According to revTPSS, Al5WTi2 (Pmm2, #25) (remark: doubtful: it includes the strain energy of another functional's geometry) has an E_f of -0.26 eV per atom.